Calculated properties

Within r2SCAN, SrMn₂As₂ (I4/mmm, no. 139) (at T = 300 K) is found to have a κ_ph ∥ a of 4.0 W/mK, a phonon thermal conductivity along b of 4.0 W/mK and a phonon thermal conductivity parallel to c of 1.8 W/mK.
Ca₂MnAs₂ (Ibam, no. 72) (at T = 300 K) was studied in r2SCAN, where its κ_ph ∥ a equals 3.2 W/mK, its phonon thermal conductivity along b equals 2.5 W/mK and its phonon thermal conductivity parallel to c equals 4.2 W/mK.
CuInW₂O₈ (C2/c, no. 15) (at T = 600 K) was studied in r2SCAN, where its lattice thermal conductivity equals 1.9 W/mK, its lattice thermal conductivity κ_l in the absence of isotopic disorder equals 1.9 W/mK, its polycrystalline lattice thermal conductivity (100 nm grain size) equals 1.7 W/mK, its thermal diffusivity due to phonons equals 0.58 mm²/s, its C_V per unit volume equals 3.29 MJ/(m³ K) and its specific-heat-weighted anharmonic phonon linewidth in percent of frequency equals 5.5.
SrCo₃(P₂O₇)₂ (P2₁/c, no. 14) (at T = 300 K) was studied in r²SCAN+U, where its lattice thermal conductivity equals 2.9 W/mK, its lattice thermal conductivity κ_l in the absence of isotopic disorder equals 2.9 W/mK, its polycrystalline lattice thermal conductivity (100 nm grain size) equals 2.3 W/mK, its thermal diffusivity due to phonons equals 1.2 mm²/s, its C_V per unit volume equals 2.37 MJ/(m³ K) and its specific-heat-weighted anharmonic phonon linewidth in percent of frequency equals 2.0.
Mn₃SiS₂F₆ (C2, no. 5) (at T = 300 K) was studied in r²SCAN+U, where its lattice thermal conductivity equals 1.3 W/mK, its lattice thermal conductivity κ_l in the absence of isotopic disorder equals 1.3 W/mK, its polycrystalline lattice thermal conductivity (100 nm grain size) equals 1.2 W/mK, its thermal diffusivity due to phonons equals 0.55 mm²/s, its C_V per unit volume equals 2.38 MJ/(m³ K) and its specific-heat-weighted anharmonic phonon linewidth in percent of frequency equals 4.2.
PdGeS (Pca2₁, no. 29) (at T = 600 K) was studied in r2SCAN, where its lattice thermal conductivity equals 8.3 W/mK, its lattice thermal conductivity κ_l in the absence of isotopic disorder equals 8.5 W/mK, its polycrystalline lattice thermal conductivity (100 nm grain size) equals 5.1 W/mK, its thermal diffusivity due to phonons equals 3.5 mm²/s, its C_V per unit volume equals 2.34 MJ/(m³ K) and its specific-heat-weighted anharmonic phonon linewidth in percent of frequency equals 1.1.
Within r²SCAN+rVV10, Cs2Zn3S4 (Ibam) (at 300 K) is found to have a lattice thermal conductivity of 1.9 W/mK, a lattice thermal conductivity κ_l in the absence of isotopic disorder of 1.9 W/mK, a polycrystalline lattice thermal conductivity (100 nm grain size) of 1.4 W/mK, a thermal diffusivity due to phonons of 1.2 mm²/s, a C_V per unit volume of 1.55 MJ/(m³ K) and a specific-heat-weighted anharmonic phonon linewidth in percent of frequency of 2.6.
CuPt₂S₄ (P2/m, no. 10) (at T = 300 K) was studied in r2SCAN, where its lattice thermal conductivity equals 10 W/mK, its lattice thermal conductivity κ_l in the absence of isotopic disorder equals 10 W/mK, its polycrystalline lattice thermal conductivity (100 nm grain size) equals 4.9 W/mK, its thermal diffusivity due to phonons equals 5.0 mm²/s, its C_V per unit volume equals 2.05 MJ/(m³ K) and its specific-heat-weighted anharmonic phonon linewidth in percent of frequency equals 1.1.
Rb2Zn3S4 (Ibam) (at 300 K) was studied in r2SCAN, where its κ_ph ∥ a equals 1.8 W/mK, its phonon thermal conductivity along b equals 1.6 W/mK and its phonon thermal conductivity parallel to c equals 1.1 W/mK.
CrMoO₃ (R3̄, no. 148) (at T = 600 K) was studied in r²SCAN+U, where its lattice thermal conductivity equals 15 W/mK, its lattice thermal conductivity κ_l in the absence of isotopic disorder equals 15 W/mK, its polycrystalline lattice thermal conductivity (100 nm grain size) equals 8.5 W/mK, its thermal diffusivity due to phonons equals 4.1 mm²/s, its C_V per unit volume equals 3.52 MJ/(m³ K) and its specific-heat-weighted anharmonic phonon linewidth in percent of frequency equals 1.5.
Within r2SCAN, ZrSnO4 (C2/c) (at 300 K) is found to have a κ_ph ∥ a of 8.1 W/mK, a phonon thermal conductivity along b of 4.6 W/mK and a phonon thermal conductivity parallel to c of 7.0 W/mK.
ZnRuTeO6 (P42nm) (at 600 K) was studied in r2SCAN, where its κ_ph ∥ a equals 7.3 W/mK, its phonon thermal conductivity along b equals 7.3 W/mK and its phonon thermal conductivity parallel to c equals 8.5 W/mK.